Simulation summary

VSnS3Se [Pm, #6] | r2SCAN+D3(BJ) | lowest optical phonon at the zone centre (negative if imaginary): -124.7 cm⁻¹
K3RbCdAs2 [R3m, #160] | r2SCAN+D3(BJ)-ATM (remark: without LO-TO splitting) | highest zone-center phonon frequency: 260 cm-1